Computed values

Task: estimate the r2SCAN result for BaSrHf2O6 [I-42m, no. 121].
Answer: m*<sub>DOS</sub> (electrons) 1.4 m0, effective density of states in the conduction band at 300 K 4.4e+19 cm^-3, energy separation to the next conduction band 0.00 eV, effective mass of holes 2.4 m0, hole DOS mass m<sub>dh</sub> 9.2 m0 and effective density of states in the valence band at 300 K 7e+20 cm^-3

Q: What does r2SCAN shifted to the HSE06 gap give for VSb(SeO<sub>3</sub>)<sub>4</sub> [P2<sub>1</sub>/c]?
A: The index of refraction at 589 nm along a principal axis tilted 28° from a is 1.87, the real part of the refractive index for E ∥ b at 589 nm is 1.89 and the RI at 589 nm (27° from the c axis) is 1.89.

Q: What does r2SCAN give for LaAuSi [Immm]?
A: The unscreened Drude plasma energy is 2.48 eV, the lowest of the three principal unscreened plasma energies is 2.38 eV, the energy of the lowest plasmon mode is 12.88 eV, the solar absorptance of an opaque sample is 50 %, the daylight transmission at 10 nm thickness is 31 % and the hyperbolic bandwidth is 0.00 eV.

Task: estimate the HSE06 result for Cr2TeO6 [P42/mnm].
Answer: calculated bandgap 3.49 eV

Task: estimate the r2SCAN+rVV10 result for La<sub>4</sub>Bi<sub>2</sub>AsSe [P2/m].
Answer: La 5d partial density of states at the Fermi level per eV per La atom 0.45, La 4f partial density of states at the Fermi level per eV per La atom 0.073, Bi 6s partial density of states at the Fermi level per eV per Bi atom 0.001, Bi 6p partial density of states at the Fermi level per eV per Bi atom 0.091, As 4s partial density of states at the Fermi level per eV per As atom 0.002 and As 4p partial density of states at the Fermi level per eV per As atom 0.062

Task: estimate the r2SCAN result for Sr2InReO6 [P21/c].
Answer: effective density of states in the valence band at 300 K 1.1e+20 cm^-3, energy separation to the next valence band of the same spin 0.00 eV and absolute energy difference between the majority- and minority-spin VBMs 2.58 eV

Q: What does r2SCAN give for BaWN<sub>3</sub> [P1]?
A: The m*<sub>DOS</sub> (electrons) is 2.8 m0, the effective density of states in the conduction band at 300 K is 1.2e+20 cm^-3, the energy separation to the next conduction band is 0.50 eV, the effective mass of holes is 1.3 m0, the hole DOS mass m<sub>dh</sub> is 6.4 m0 and the effective density of states in the valence band at 300 K is 4.1e+20 cm^-3.

Q: What does r2SCAN+rVV10 give for Pb<sub>3</sub>GaCl<sub>7</sub> [C2/m]?
A: The electron effective mass at 2° from c* is 0.75 m0, the electron m* (∥ b) is 1.5 m0 and the effective electron mass at 2° to the a direction is 2.0 m0.

Q: What does r2SCAN+U give for Na<sub>8</sub>Mn<sub>4</sub>O<sub>11</sub> [P1]?
A: The effective hole mass along a direction 2° from the a axis is 4.3 m0, the hole effective mass at 19° from [01−1] is 12 m0 and the hole effective mass at 11° from [011] is 26 m0.

Q: What does r2SCAN+rVV10 give for CsK(SH)<sub>2</sub> [Pm]?
A: The m<sub>e</sub>* is 0.46 m0.

Q: What does r2SCAN give for K3LiPd2O6 [C2/m]?
A: The effective hole mass along a direction 4° from the a axis is 1.6 m0, the b-axis hole effective mass is 1.8 m0 and the hole effective mass at 4° from the normal to the ab plane is 7.7 m0.

Task: estimate the r2SCAN result for WCoIr2 [Cmcm] (remark: metallic, and in good metals electrons carry most of the heat).
Answer: ratio of bulk modulus to shear modulus 2.01, speed of longitudinal sound waves 5.27 km/s, shear wave velocity 2.88 km/s, average sound velocity 3.21 km/s, Debye characteristic temperature 400 K and minimum lattice thermal conductivity 1.1 W/(m K)

Q: What does r2SCAN give for KVTeO<sub>5</sub> [P2<sub>1</sub>/c]?
A: The shear modulus G is 21.6 GPa, the elastic modulus (E) is 53.3 GPa, the Poisson coefficient is 0.24, the crystallographic density D<sub>x</sub> is 4.01 g/cc, the bulk modulus (K) is 29.6 GPa and the universal elastic anisotropy (A<sub>U</sub>) is 1.3.

Task: estimate the r2SCAN result for Y3RuAl3Sn2 [P-62m].
Answer: number of electrons in occupied 4d states per Y atom 2.1, E<sub>F</sub>-referenced center of mass of the occupied Y 4d partial DOS -2.25 eV, number of electrons in occupied 4d states per Ru atom 7.5, E<sub>F</sub>-referenced center of mass of the occupied Ru 4d partial DOS -1.91 eV, number of electrons in occupied 3p states per Al atom 2.2 and E<sub>F</sub>-referenced center of mass of the occupied Al 3p partial DOS -3.05 eV

Q: What does r2SCAN give for Mn<sub>4</sub>Pd<sub>7</sub>Au [P-1]?
A: The magnetization M is 0.00 μB per atom.

Q: What does r2SCAN give for CaPd<sub>8</sub> [I4/mmm]?
A: The 11 component of the elastic stiffness tensor in Voigt notation is 221 GPa, the 12 component of the elastic stiffness tensor in Voigt notation is 84.7 GPa, the 13 component of the elastic stiffness tensor in Voigt notation is 129 GPa, the 33 component of the elastic stiffness tensor in Voigt notation is 181 GPa, the 44 component of the elastic stiffness tensor in Voigt notation is 70.5 GPa and the 66 component of the elastic stiffness tensor in Voigt notation is 23.4 GPa.